Crystal	Space group	Case	Functional	Calculated smallest direct gap [eV]
InAl2GaBAs5	Cm	+3% biaxial strain in the (001) plane	revPBE0	1.955